[DFT (r2SCAN)] Sc9Mg3O2 (P-3m1): magnetization M = 0.0 μB per atom
[DFT (r2SCAN)] tetragonal RuFeYSi2 (I-4m2, No. 119): magnetization M = 0.0 μB per atom
[r2SCAN+rVV10] cubic Ba6Ge2ON (Fm-3m, No. 225): magnetization M = 0.0 μB per atom
[DFT (r2SCAN)] orthorhombic PtFe2Sc6 (Immm, No. 71): magnetization M = 0.0 μB per atom
[DFT (r2SCAN)] orthorhombic Fe14MoGe (Cmmm, No. 65): magnetization M = 2.2 μB per atom
[DFT (r2SCAN)] tetragonal Al3Ni12V (P4/mmm, No. 123): magnetization M = 0.1 μB per atom
[r2SCAN+rVV10] rhombohedral NpY3K4S8 (R-3m, No. 166): magnetization M = 0.2 μB per atom
[r2SCAN+U] rhombohedral NpZn2KCl8 (R-3, No. 148): magnetization M = 0.3 μB per atom
[r2SCAN+U] Sr2GdCu2RuO8 (P4/mmm): magnetization M = 0.0 μB per atom
[DFT (r2SCAN)] tetragonal AuCo2Zr5 (I4/mcm, No. 140): magnetization M = 0.0 μB per atom
[r2SCAN+U] cubic Pu3PdK4O12 (Im-3m, No. 229): magnetization M = 0.4 μB per atom
[r2SCAN+rVV10] monoclinic Yb3LaS6 (P21/m, No. 11): magnetization M = 0.0 μB per atom
[r2SCAN+U] triclinic Cu2V3SbP6O24 (P1, No. 1): magnetization M = 0.1 μB per atom
[r2SCAN+U+rVV10] RbMnBr4 (C2/c): magnetization M = 0.7 μB per atom
[DFT (r2SCAN)] Pd4Pt3Ag2 (C2/m): magnetization M = 0.1 μB per atom
[r2SCAN+U] HgNiCoF6 (P-31c): magnetization M = 0.1 μB per atom
[DFT (r2SCAN)] orthorhombic CoSc2Si (Amm2, No. 38): magnetization M = 0.0 μB per atom
[DFT (r2SCAN)] cubic AlFe2Si (Fm-3m, No. 225): magnetization M = 0.1 μB per atom
[DFT (r2SCAN)] tetragonal Eu2LiH4 (I4/mmm, No. 139): magnetization M = 2.1 μB per atom
[DFT (r2SCAN)] Fe6Pd5Pt (Immm): magnetization M = 1.8 μB per atom
[DFT (r2SCAN)] orthorhombic Sc5Si4 (Pnma, No. 62): magnetization M = 0.1 μB per atom
[r2SCAN+rVV10] Cs3CeTh2Se6 (C2/m): magnetization M = 0.1 μB per atom
[DFT (r2SCAN)] HfMnRuIr (F-43m): magnetization M = 1.1 μB per atom
[r2SCAN+U] monoclinic ZnCuAgF6 (C2/c, No. 15): magnetization M = 0.0 μB per atom
[DFT (r2SCAN)] tetragonal Cr2Sc2Ba3As2O5 (I4/mmm, No. 139): magnetization M = 0.0 μB per atom
[DFT (r2SCAN)] tetragonal Sr5Si3 (I4/mcm, No. 140): magnetization M = 0.0 μB per atom
[r2SCAN+rVV10] rhombohedral NpBi3Rb3S8 (R-3m, No. 166): magnetization M = 0.0 μB per atom
[DFT (r2SCAN)] monoclinic Cu5O12P2 (Pc, No. 7): magnetization M = 0.0 μB per atom
[r2SCAN+U] monoclinic Cr3Tl2NaF12 (C2/m, No. 12): magnetization M = 0.0 μB per atom
[DFT (r2SCAN)] orthorhombic Zn6Co (Cmmm, No. 65): magnetization M = 0.0 μB per atom
[r2SCAN+rVV10] UCl3F (C2/m): magnetization M = 0.4 μB per atom
[r2SCAN+rVV10] rhombohedral Ce3Rb4SbSe8 (R-3m, No. 166): magnetization M = 0.1 μB per atom